PbTiAs2O8 (space group C2/m, no. 12), +1.5% (010) biaxial strain by DFT-PBEsol (remark: doubtful) => hole mass (harmonic mean over directions) 1.094 m_e
Ba2SiOSe3 (space group P21/m, no. 11) by hybrid DFT (HSE06) (remark: doubtful) => hole mass (harmonic mean over directions) 0.561 m_e
Ag2ZnGeS2Se2 (space group Fmm2, no. 42) by DFT (r2SCAN) (remark: doubtful) => hole mass (harmonic mean over directions) 0.235 m_e
As3InS6 (space group Cmc21, no. 36) by DFT (r2SCAN) (remark: doubtful) => hole mass (harmonic mean over directions) 0.797 m_e
CaNaAuGeS4 (space group C2, no. 5), -3% (010) biaxial strain by mBEEF => hole mass (harmonic mean over directions) 0.924 m_e
SnHg3S4 (space group P-43m, no. 215), -1% (001) biaxial strain by v2-sregTM (remark: doubtful) => hole mass (harmonic mean over directions) 1.004 m_e
C16H16N2O4 (space group P-1, no. 2) by rVV10 (remark: doubtful) => hole mass (harmonic mean over directions) 2.845 m_e
Al2SSe2 (space group Cc, no. 9), uniaxial ε_[001] = +1%, ε_⊥ = 0 by DFT-PBEsol => hole mass (harmonic mean over directions) 0.781 m_e, energy relative to the unstrained cell 0.503 meV/atom, uniaxial stress, positive in tension 0.762 GPa